Simulation summary

Calculations on an O atom (neighbours Ga at 1.86 Å (which has 4 O), Ga at 1.88 Å (5 O), Ga at 2.10 Å (5 O)) in amorphous In-Ga-O with In:Ga = 1:5 (defect-free, quenched sample 2, 1 eV broadening, energy scale calibrated to ZnO's measured peak) with r²SCAN with half a core hole (remark: not checked against measurements; a learned potential made the glass) yield a peak absorption cross section at the oxygen K edge (1st peak out of 3) of 1.23 Mb, an oxygen K-edge photoabsorption cross section at peak 2 of 3 of 0.95 Mb and an O K-edge XANES peak cross-section (peak 3 of 3) of 0.58 Mb.

Calculations on H migration along the hcp Ru (11-23)[1-100] symmetric tilt GB with GGA-PBEsol (remark: the same calculation in r2SCAN missed its lab check) yield an interstitial H migration energy along [1-100] of 0.32 eV and an interstitial H migration energy along [11-2-2] of 0.58 eV.

With PBEsol on r²SCAN geometries, we obtain for an Ni atom dissolved interstitially in amorphous HfSiO4 (mean over cells' lowest sites) (remark: not checked against measurements; a learned potential made the glass) a transition level ε(2+/+) measured from the VBM of 1.32 eV, a transition level ε(+/0) measured from the VBM of 2.38 eV and a transition level ε(0/−) measured from the VBM of 4.13 eV.

With r²SCAN+rVV10, we obtain for tantalum(V) dimethylamide adsorbed on the bare (111) surface of Pt (coverage 0.94 per nm², intact) (remark: partly dissociated, with a bond stretched by over 18%) an E_def,surf of 0.85 eV, an adsorbate deformation energy of 5.00 eV, an interaction energy of the deformed adsorbate and surface of -8.01 eV and a change in nonlocal dispersion energy on adsorption of -1.73 eV.

Calculations on one Ti adatom on the Cu(100) surface biaxially compressed by 3% with GGA-PBEsol (remark: not checked against measurements) yield an adatom migration barrier for hopping in the most favourable direction of 0.498 eV.

Calculations on gaseous Cu(acac)(CO) (name: (acetylacetonato)(carbonyl)copper) with binary-encounter-Bethe (BEB) theory on G0W0 levels//ωB97X-D3(BJ) (remark: not checked against measurements) yield a 70 eV total electron ionisation (EI) cross-section of 21.7 Å², a 100 eV total electron ionisation (EI) cross-section of 22.1 Å², a 200 eV total electron ionisation (EI) cross-section of 19.0 Å², a 500 eV total electron ionisation (EI) cross-section of 12.1 Å² and a 1000 eV total electron ionisation (EI) cross-section of 7.65 Å².

With r²SCAN, we obtain for missing N atom near the interface of an Al2SiO5 film on GaN(0001) (6.1 Å into the GaN from interface 2, the N face, (000-1), of GaN against Al2SiO5, at a site bonded to 4 Ga) (remark: one site in one model; shallow levels aren't counted) an energetically favoured charge state with EF at the top of the GaN valence band of 3 e and a q(EF = E_CBM), GaN of 1 e.

Calculations on CdTe (space group F-43m) (in tension along [210], other stresses relaxed) with r²SCAN yield an interatomic distance of the most elongated Cd-Te neighbor pair at 0% strain in tension of 2.838 Å, an interatomic distance of the most elongated Cd-Te neighbor pair at 1% strain in tension of 2.842 Å, an interatomic distance of the most elongated Cd-Te neighbor pair at 2.5% strain in tension of 2.848 Å, an interatomic distance of the most elongated Cd-Te neighbor pair at 5% strain in tension of 2.862 Å, an interatomic distance of the most elongated Cd-Te neighbor pair at 7.5% strain in tension of 2.879 Å and an interatomic distance of the most elongated Cd-Te neighbor pair at 10% strain in tension of 2.899 Å.

Calculations on an In atom (with a share of the trapped electrons; neighbours O at 2.09, 2.17, 2.28 and 2.35 Å; nearest metal In at 2.76 Å; 1.84 Å from the defect) at an O vacancy with one H 2.4 Å away (charge -1; as H on metal; the missing O was bonded to 2 In, 1 Ga and 1 Zn; the metals nearest to the vacant site are In at 1.5 Å, In at 1.8 Å, Zn at 2.6 Å, Ga at 2.9 Å and Zn at 3.7 Å) in non-crystalline In–Ga–Zn oxide with [In]:[Ga]:[Zn] = 5:1:3 with LAK ΔSCF on r²SCAN geometries (remark: not checked against measurements; a learned potential made the glass; it may ionize in a larger cell; metals trap two of the electrons, and in HSE06 such forms are almost never as stable as charge +1; without the cell's charged background, about 0.2 eV higher per unit of positive charge) yield a ΔBE(In 3d) relative to the In mean in the defect-free film of -0.51 eV.

With r²SCAN-D4/SMD//B3LYP-D4, we obtain for the aqueous oxidation of the Si-Ge bond of Si(OH)3-Ge(SiH3)3 (a cluster model of SiGe) by H2O2 (3 further explicit waters, etchant at 1 mol/L, multistep oxidation) (remark: this method missed its lab check; in ωB97M-V/SMD it lies below a neighboring minimum, so is no barrier from that side) a ΔG‡(TS1) vs. separated reactants (Si–O formation + H transfer, 25 °C) of 53.7 kJ mol⁻¹.

Calculations on C on the O site adjacent to Ga on the Al site (CO–GaAl) in α-Al2O3 (space group No. 167) (charge 0, C1 symmetry, atom: the defect's C, with 1 Ga and 3 Al as neighbours) with r²SCAN yield an Einstein frequency along the stiffest axis (all other atoms fixed) of 845 cm^-1, a middle principal Einstein frequency of the atom with the rest of the lattice held fixed of 606 cm^-1 and a single-atom vibrational frequency in the softest direction with all other atoms frozen of 389 cm^-1.

With HSE06 on r²SCAN geometries, we obtain for an O atom (bonded to 1 Ga and 3 Zn; 2.69 Å from the defect) at interstitial H (charge -1; as H on metal; nearest metals Zn at 1.7 Å, Zn at 1.7 Å, Ga at 3.1 Å, Ga at 3.2 Å and Ga at 3.4 Å) in amorphous Ga-Zn-O with Ga:Zn = 1:1 (remark: such values missed their lab check; a learned potential made the glass; usually not the lowest form at this charge) a ¹⁷O quadrupolar coupling constant C_Q of 3.20 MHz.

With r²SCAN ΔSCF, we obtain for an N atom (bonded to 5 Ta at 2.11 to 2.28 Å; 2.5 Å from the defect's centre; in the electrode's outer plane) at interstitial O (1.9 Å into the amorphous HfO2 from the electrode's outer plane) in a stack of a-HfO2 between two TaN(001) contacts (4.8 extra O/nm²) (remark: atoms' shifts narrowly missed their lab check; one small model of the interface; the stack has a lower, rebuilt form; includes a wider rearrangement of the stack) a N 1s CLS vs. the same atom with the defect absent of -0.35 eV.

With LAK on r²SCAN geometries, we obtain for silicon-doped AlP (F-43m) with a dopant concentration of 3.8×10²⁰ atoms/cm³ (1.56% of the aluminum replaced) (periodic array of neutral dopants, at the undoped r2SCAN lattice, no spin-orbit coupling) (remark: the same calculation in HSE06 missed its lab check) a height of the Fermi level above the valence band top of 2.565 eV, an optical m* for n-type carriers of 0.439 mₑ and a ħω_p of 1.09 eV.

Calculations on a Zn atom (bonded to 4 O; 2.91 Å from the defect) at interstitial H (charge -1; as a hydroxyl; nearest metals Zn at 2.3 Å, Zn at 2.5 Å, Zn at 2.7 Å, In at 2.7 Å and In at 2.7 Å) in amorphous In-Zn-O with In:Zn = 1:3 with LAK on r²SCAN geometries (remark: such values missed their lab check; a learned potential made the glass; it may ionize in a larger cell; metals trap two of the electrons, and in HSE06 such forms are almost never as stable as charge +1) yield a ⁶⁷Zn quadrupole coupling constant (C_Q) of 30.6 MHz.

With ωB97X-D3(BJ), we obtain for the gas-phase abstraction Rh(MeCp)(chd) + F → Rh(cyclo[C(CH2)CHCHCHCH])(chd) + HF (chd: 1,3-cyclohexadiene) a r(C–H) of the reacting bond in the first reactant of 1.10 Å, a Mayer bond order of the reacting C-H bond in the first reactant of 0.96, a Rh partial charge in the first reactant (Hirshfeld scheme) of 0.33 e and a reaction-centre C charge in the first reactant by Hirshfeld partitioning of -0.11 e.

With HSE, we obtain for a Si-on-N antisite adjacent to Ti on the Si site (SiN–TiSi) in beta-Si3N4 (space group No. 176) (charge 0, spin 1/2, on the N site with 3 Si at a mean 1.73 Å, about Cs symmetry, nucleus: N with 3 Si at 1.75 to 1.85 Å and 1 Ti at 2.35 Å, 2.35 Å from the atom with the most spin) an isotropic ¹⁴N hfcc of -2.97 MHz, a ¹⁴N anisotropic hyperfine constant b (A∥ = a + 2b) of -0.31 MHz, a ¹⁴N nuclear quadrupole coupling constant of -1.21 MHz, a η of 0.64, an integrated spin magnetization in the atom's Voronoi volume of 0.010 electrons and a s-projected spin magnetization within the atom's PAW sphere of -0.001 electrons.

Calculations on a Zn atom (bonded to 4 O; 3.64 Å from the defect) at interstitial H (charge +1; as a hydroxyl; nearest metals Zn at 2.4 Å, Zn at 2.5 Å, Zn at 2.6 Å, Zn at 2.7 Å and In at 2.7 Å) in amorphous In-Zn oxide (In:Zn = 1:2) with HSE06 on r²SCAN geometries (remark: such values missed their lab check; a learned potential made the glass) yield a ⁶⁷Zn quadrupole coupling constant (C_Q) of 23.1 MHz.

Calculations on a C-on-Si antisite adjacent to Cl on the C site (CSi–ClC) in 4H-SiC (on the hexagonal site of C and the quasi-cubic site of Si, net spin 0 μB at charge +3 and 1 μB at charge +2, in a metastable form at charge +2) with HISS yield a mass-weighted atomic displacement between the relaxed +3 and +2 charge states of 0.68 amu^½ Å and a max. atomic displacement, +3/+2 of 0.07 Å.

With r²SCAN on HSE06 geometries, we obtain for W on the Zr site (WZr) in monoclinic ZrO2 (space group No. 14) (charge 0, spin 1, about C1 symmetry, nucleus: O with 1 W at 2.12 Å and 3 Zr at 2.15 to 2.26 Å, 2.12 Å from the atom with the most spin) (remark: in a test radical the isotropic part was over 25% off the all-electron value) a ¹⁷O isotropic hyperfine coupling constant of -3.49 MHz and a ¹⁷O anisotropic hfi parameter (A∥ − a)/2 of -2.65 MHz.

With rev-vdW-DF2, we obtain for an ordered monolayer of the phosphonic acid C6H6F9O3P (R-PO(OH)2 → RPO3H* + H*, R = 1H,1H,2H,2H-perfluorohexyl, H* on a surface anion) on uncovered (10-10) surface of hexagonal wurtzite-type ZnO (1.99 molecules per nm², 1 per cell) (remark: this kind of calculation missed its lab check) a d_SAM (top uncoated-surface atom to top adsorbate atom, excl. H) of 5.9 Å.

Calculations on an N atom (in C7H12HfNO; bonded to 2 C and Hf) of the adsorbed product of the step O-Hf(C5H5)(NMe2)2* + H2O → O-Hf(C5H5)(NMe2)(OH)* + HNMe2 (earlier: HfCp(NMe2)3 binds at O-H and loses NMe2 as HNMe2) on α-cristobalite SiO2(101) surface with 4.9 single silanol groups per nm² (coverage 0.61 per nm²) with r²SCAN ΔSCF on r²SCAN+rVV10 geometries (remark: not checked against measurements; the product may have lower forms) yield a N 1s CLS referenced to N bonded to 2 C and Hf in free CpHf(NMe2)3, average of 3 like atoms of 0.60 eV, an initial-state component of the N 1s core-level shift (CLS) with respect to N bonded to 2 C and Hf in the free HfCp(NMe2)3 molecule, averaged over the 3 such atoms of 1.09 eV and a ΔEFS(N 1s) relative to N bonded to 2 C and Hf in gaseous HfCp(NMe2)3, mean over 3 such atoms of -0.49 eV.

Calculations on an In atom (bonded to 5 O; to 6 O without the defect; 2.49 Å from the defect) at an O vacancy holding two H (charge +2; as one H on metal and a hydroxyl; the missing O was bonded to 4 In; nearest metals In at 2.2 Å, In at 2.2 Å, In at 2.5 Å, Zn at 3.0 Å and In at 3.1 Å) in non-crystalline In–Ga–Zn oxide with [In]:[Ga]:[Zn] = 2:1:3 with HSE06 on r²SCAN geometries (remark: such values missed their lab check, which had only other elements; a learned potential made the glass; includes a lasting rearrangement of the glass) yield a ¹¹⁵In quadrupole coupling C_Q (eQV_zz/h) of 286 MHz.

With rev-vdW-DF2, we obtain for atomic H adsorbed on Al-terminated γ-TiAl(110) precovered with 7.3 Br per nm² (1.37 nm² cell) (remark: the surface itself rearranges; an adsorbed state may be short-lived; the layer has a lower arrangement that the search missed; may include a further rebuilding of the surface) a closest H(ads)–Ti(surf) contact of 1.87 Å and a closest H(ads)–Al(surf) contact of 1.88 Å.

With r²SCAN, we obtain for polar orthorhombic Hf0.5Zr0.5O2 whose cation sites are 3.12% Al and 3.12% Gd, with 1.56% of the O sites vacant to compensate (stress-free, one quasi-random Hf15Zr15AlGdO63 cell, single domain, axis 1 the long one and 3 along the polarization as counted from fluorite) (remark: not checked against measurements) a piezoelectric modulus e33 of -1.39 C/m2, a piezoelectric modulus e31 of -1.90 C/m2, a piezoelectric modulus e32 of -1.56 C/m2, a piezoelectric modulus e15 of -0.25 C/m2 and a piezoelectric modulus e24 of 0.76 C/m2.

With HSE06 ΔSCF on r²SCAN geometries, we obtain for an In atom (with a share of the trapped electrons; neighbours O at 2.22, 2.25, 2.29 and 2.44 Å; nearest metal Ga at 2.60 Å; 2.46 Å from the defect) at an O vacancy holding one H (charge -1; as H on metal; the missing O was bonded to 4 In; nearest metals In at 2.2 Å, In at 2.3 Å, In at 2.5 Å, In at 2.6 Å and Ga at 3.5 Å) in non-crystalline In–Ga–Zn oxide with [In]:[Ga]:[Zn] = 3:1:1 (remark: not checked against measurements; a learned potential made the glass; it may ionize in a larger cell; metals trap two of the electrons, and in HSE06 such forms are almost never as stable as charge +1; without the cell's charged background, about 0.2 eV higher per unit of positive charge) a ΔBE(In 3d) relative to the In mean in the defect-free film of -0.19 eV.

Calculations on N on O's site next to Y on Hf's site in HfZrO4 (space group Pc) (polar orthorhombic phase, Hf and Zr in alternate (001) planes, charge +3, spin 1/2, on the O site with 2 Hf and 1 Zr at a mean 2.11 Å, about C1 symmetry, nucleus: Hf with 7 O at 2.07 to 2.34 Å, 3.19 Å from the atom with the most spin) with HSE (remark: the isotropic part lacks core polarization) yield a ¹⁷⁷Hf A-tensor eigenvalue of smallest magnitude of 19.2 MHz, a hafnium-177 hyperfine interaction tensor eigenvalue with the middle absolute value of 19.4 MHz and a principal component of A(¹⁷⁷Hf) with the largest absolute value of 27.6 MHz.

Calculations on an ordered alloy with Cu substituting for 1 of 16 W atoms in W (space group No. 229) (neutral W15Cu cell of symmetry Pm-3m, in tension along [100], other stresses relaxed) with RPBE (remark: not checked against measurements; earlier instabilities weren't tested) yield an ideal strength in tension (first peak of the true stress vs. strain curve) of 21.5 GPa, an engineering tensile strain at peak stress of 12.5 % and a change in ideal tensile strength relative to the pure host of -21.4 %.

With RPBE, we obtain for a single Ru adatom at a close-packed step on the Pd(100) surface (remark: the adatom is metastable, as it's lower once it enters or rearranges the surface; the slab's magnetism may be an artefact) a ΔE(terrace → step foot) of -0.346 eV.

With r²SCAN, we obtain for lithium impurity atoms dissolved in iridium oxide IrO2 (space group No. 136) (rich limits set by the pure elements or spontaneous vacancies, ignoring other compounds) (remark: this method missed its lab check; this route is in doubt) an Ir-rich equilibrium activation enthalpy of diffusion via V_Ir, with its most stable site as the zero of energy of 8.48 eV and an O-rich equilibrium activation enthalpy of diffusion via V_Ir, with its most stable site as the zero of energy of 5.29 eV.

With ωB97M-V/SMD//B3LYP-D4, we obtain for INT2 for cleavage of the Si-N bond of the SiCN model cluster SiF3-N(CH3)2 by F⁻ in aqueous solution (3 further explicit waters, etchant at 1 mol/L, associative path; at this point: adduct) a Wiberg bond index of the Si–N bond to the leaving group of 0.58, a central Si atomic charge (IAO) of 1.93 e, an IAO partial charge of the leaving nitrogen atom of -0.66 e and a Wiberg bond order (WBO) of the new silicon–oxygen bond of 0.35.

Calculations on W on the Ge site (WGe) in tetragonal GeO2 with DD-RSH-CAM yield a FWHM at 300 K of the luminescence from electron capture by a centre of charge +2 of 0.71 eV.